## AlWO4 [C2/m], Cl on O's site, site 4i at 0.1 0 0.8
r2SCAN with HSE06 band edges results
remark: further charges may be stable
emission width at 300 K (hole capture at charge 0): 0.59 eV